Computed values

| crystal | space group | system | method | result |
|---|---|---|---|---|
| Al1 Ga2 In1 N6 Y2 | #1 | biaxial ε_∥ = +1.6%, (001) plane | PBE | lattice constant a 6.146 Å; lattice constant b 8.179 Å; lattice constant c 7.990 Å; density 5.248 g/cm³; mean distance to the nearest neighbour 2.023 Å; shortest distance from Ga to its first shell of neighbours 1.939 Å |
| Cs1 K2 | #194 | biaxial ε_∥ = -3%, (0001) plane | PBEsol | density of states within about 0.4 eV of the Fermi level 0.682 states/eV per atom; mean in-plane stress, positive in tension -0.490 GPa |
| La2 O6 Pb1 Sn1 | #146 | - | rSCAN | electron effective mass 1.66 electron masses |
| MnAl2B6 | R-3m | - | MACE-MPA-0 (machine-learned potential) | bulk modulus 249 GPa |